DFT results

A Pb substitutional on Si in β-Si3N4 (P6_3/m, hexagonal) (spin magnetic moments of 1 and 0 μB in charge states -1 and -2, respectively) was studied in DD-r²SCAN (remark: one charge is never the lowest (negative U); it has rearranged away from the named sites), where its transition level above valence band (-1/-2) equals 3.05 eV and its transition level below conduction band (-1/-2) equals 3.90 eV.
The reaction O(surface) + F2(g) → 2 F(surface) + 1/2 O2(g) on initially bare α-quartz SiO2(0001), closed by siloxane bridges, after replacing 4.9 O per nm² by 2 F each (1.44 nm² cell) was studied in rev-vdW-DF2//r²SCAN+rVV10 (remark: not checked against measurements; a rebuilt layer, which a real surface needn't reach), where its mean reaction energy (from zero up to this coverage) equals -4.56 eV.